First-principles data

an O vacancy with added 2 H near the interface of amorphous SiO2 on amorphous InGaZnO4 (model 2), 1.3 Å into the amorphous InGaZnO4 from interface 2 by HSE (remark: one site in one model; one charge is only metastable; the glass itself may hold the carrier; this method missed its lab check) -> trap energy E$_T$ − E$_V$ for the +2/0 transition, with respect to the a-InGaZnO$_4$ valence band 3.44 eV